Calculated properties

Crystal & Symmetry & Functional & Bandgap difference (lowest direct − fundamental, DD-r2SCANH) [eV] \\
\hline
strontium tellurite (SrTeO$_{3}$) & P2$_{1}$/c & DD-r²SCANH with spin-orbit coupling & 0.13 \\
copper zinc scandium sulfide (CuZnScS$_{3}$) & R3m & DD-r²SCANH with spin-orbit coupling & 0.53 \\
Hg$_{6}$SiAs$_{2}$S$_{2}$F$_{6}$ & P3m1 & DD-r²SCANH with spin-orbit coupling & 0.00 \\
magnesium zirconium sulfide (MgZrS$_{3}$) & R$\bar{3}$ & DD-r²SCANH with spin-orbit coupling & 0.39 \\
K2W2O7 & P21/c & DD-r²SCANH with spin-orbit coupling & 0.63 \\
HgCdBe3Se5 & C2221 & DD-r²SCANH with spin-orbit coupling & 0.00 \\
rubidium mercury fluoride (RbHgF$_{3}$) & Pnma & DD-r²SCANH with spin-orbit coupling & 0.00 \\
YIn2SbO7 & Cmcm & DD-r²SCANH with spin-orbit coupling & 0.10 \\
magnesium tantalum nitride (Mg$_{2}$TaN$_{3}$) & Fddd & DD-r²SCANH with spin-orbit coupling & 0.00 \\
barium gallium telluride (BaGa$_{2}$Te$_{4}$) & P422 & DD-r²SCANH with spin-orbit coupling & 0.00 \\
γ-silicon nitride & Fd$\bar{3}$m & DD-r²SCANH & 0.03 \\
Zr2ON2 & P-3m1 & DD-r²SCANH with spin-orbit coupling & 0.63 \\